First-principles data

Compound & Case & Theory & Remark & Mean ICOHP per H-O bond, added H with 1 O neighbors [eV] & Mean BO(H–O) by ICOBI, added H bonded to 1 O \\
\hline
tetragonal SrTiO$_3$(001) with a TiO$_2$ top layer, initially bare, after 0.8 HF per nm² are adsorbed & 1.21 nm^2 surface supercell & r²SCAN+rVV10 & from a provisional projection & -9.45 & 0.78 \\